Simulation summary

Task: estimate the r2SCAN + one-dimensional multiphonon theory with HSE06 coupling result for the H interstitial (H_i) in rock-salt magnesia (spin magnetic moments of 0 and 1 μB in charge states +1 and 0, respectively) (remark: one charge is never the lowest (negative U); one vibration describes it poorly; such values missed their lab check badly, and real capture can be far faster).
Answer: hole trapping cross-section at 300 K, direct multiphonon mechanism, trap charge 0 before capture 7.6e-20 cm²